First-principles data

* AlSi2TaO8 in No. 119, Al_Si⁰ (site 2 of 2), 24-atom supercell: LDA average outward relaxation of the first-neighbor shell around the defect 0.089 Å, largest host-atom relaxation distance 0.096 Å
* Ni2Cu3Au3 in P2/m: PET-OMat-S (machine-learned potential) bulk elastic modulus 153 GPa
* ordered Sn0.4Ge0.6 in No. 12, (100) facet, film thickness: 6.2 Å, termination: H: PBE electron affinity (EA) 3.7 eV
* W2NbSi6 in No. 12: PBE volume 14 A^3/atom